[PBEsol] Sc3C2 (R-3c), Lu substituting for Sc, 1 in 18: substitution energy = 0.3 eV
[r²SCAN] Ti₂NiAs (P1̄), Pb at the As position, 1 in 8: substitution energy = 3.0 eV